DFT results

r2SCAN meta-GGA gives HfCuSi2 [P4/nmm] a ρ of 8.22 g cm⁻³, a decomposition energy ΔE_d (compound minus competing phases) of 8 meV per atom, a cohesive energy per atom of 5.37 eV/atom and a density of states at the Fermi level of 0.34 per eV per atom.